First-principles data

gallium antimonide (space group F-43m), coherent twin boundary with (111) as the twin plane, ortho-twin
functional: r²SCAN
expansion normal to the fault plane: 0.01 Å
potential energy offset for electrons across the fault, cation-face side minus anion-face side: -0.008 eV